Calculated properties

1. inverse Heusler AlCuFe2: DFT (r2SCAN) per-atom electron population of the occupied Fe(3d) states 6.8, band center ε_3d − E_F of occupied Fe states -2.50 eV, per-atom electron population of the occupied Cu(3d) states 9.7, band center ε_3d − E_F of occupied Cu states -3.85 eV, per-atom electron population of the occupied Al(3p) states 2.8, band center ε_3p − E_F of occupied Al states -3.79 eV
2. Ni6Zr3As5 in Pmmn: DFT (r2SCAN) per-atom electron population of the occupied Zr(4d) states 3.2, band center ε_4d − E_F of occupied Zr states -2.90 eV, per-atom electron population of the occupied Ni(3d) states 8.9, band center ε_3d − E_F of occupied Ni states -2.30 eV, per-atom electron population of the occupied As(4s) states 1.6, band center ε_4s − E_F of occupied As states -12.58 eV
3. PbCs2ICl3 in I4mm: r²SCAN+rVV10 per-atom electron population of the occupied Cs(5p) states 6.0, centre of gravity of the occupied Cs 5p states with respect to the top of the valence band -7.63 eV, per-atom electron population of the occupied Pb(6s) states 1.9, centre of gravity of the occupied Pb 6s states with respect to the top of the valence band -6.51 eV, per-atom electron population of the occupied Pb(6p) states 1.4, per-atom electron population of the occupied I(5p) states 5.6
4. NbZr2ScO in P4/mmm: DFT (r2SCAN) per-atom electron population of the occupied O(2p) states 4.9, band center ε_2p − E_F of occupied O states -6.95 eV
5. orthorhombic-I HfO2 in Pbca: DFT (r2SCAN) per-atom electron population of the occupied Hf(5d) states 1.6, centre of gravity of the occupied Hf 5d states with respect to the top of the valence band -3.33 eV, per-atom electron population of the occupied O(2p) states 4.9, centre of gravity of the occupied O 2p states with respect to the top of the valence band -2.29 eV
6. SnRu2Sc in P4/mmm: DFT (r2SCAN) per-atom electron population of the occupied Sn(5p) states 2.6, band center ε_5p − E_F of occupied Sn states -3.74 eV
7. NiRu2IrAl4 in R-3m: DFT (r2SCAN) per-atom electron population of the occupied Ni(3d) states 8.9, band center ε_3d − E_F of occupied Ni states -2.34 eV, per-atom electron population of the occupied Ru(4d) states 7.7, band center ε_4d − E_F of occupied Ru states -2.56 eV, per-atom electron population of the occupied Ir(5d) states 8.2, band center ε_5d − E_F of occupied Ir states -3.47 eV
8. Al3AgSc4 in P4/mmm: DFT (r2SCAN) per-atom electron population of the occupied Sc(3d) states 1.9, band center ε_3d − E_F of occupied Sc states -1.87 eV, per-atom electron population of the occupied Ag(4d) states 9.7, band center ε_4d − E_F of occupied Ag states -5.36 eV, per-atom electron population of the occupied Al(3p) states 2.4, band center ε_3p − E_F of occupied Al states -2.69 eV
9. Ga6Zr10C in P-31m: DFT (r2SCAN) per-atom electron population of the occupied C(2p) states 3.3, band center ε_2p − E_F of occupied C states -3.06 eV
10. AgRuLa5 in C2/c: DFT (r2SCAN) per-atom electron population of the occupied Ag(4d) states 9.7, band center ε_4d − E_F of occupied Ag states -4.87 eV
11. gamma-WSr3O6: DFT (r2SCAN) per-atom electron population of the occupied W(5d) states 3.0, centre of gravity of the occupied W 5d states with respect to the top of the valence band -3.87 eV, per-atom electron population of the occupied O(2p) states 5.1, centre of gravity of the occupied O 2p states with respect to the top of the valence band -1.77 eV
12. Cs2SrP2O7 in C2/c: DFT (r2SCAN) per-atom electron population of the occupied Cs(5p) states 5.9, centre of gravity of the occupied Cs 5p states with respect to the top of the valence band -6.27 eV, per-atom electron population of the occupied P(3p) states 1.1, centre of gravity of the occupied P 3p states with respect to the top of the valence band -4.69 eV, per-atom electron population of the occupied O(2p) states 5.1, centre of gravity of the occupied O 2p states with respect to the top of the valence band -2.27 eV